First-principles data

Compound	System	Functional	Remark	Nuclear quadrupole coupling constant C_Q of ⁷¹Ga [MHz]
melt-quenched amorphous InGaZnO4 (quench rate 3 K/ps)	Ga atom (bonded to 4 O at 1.84 to 1.93 Å) (the lower in coupling of 2 such), quenched, defect-free, sample ID 4	LAK on r2SCAN geometries	such values missed their lab check; a learned potential made the glass	-16.0